According to r²SCAN+rVV10, CaNpF6 (P-6m2) (remark: the magnetic order is undecided) has a largest atomic moment of 2.54 μB, a magnetisation of 0.36 T and a lead of parallel spins over the best other order of 0.0 meV per magnetic atom.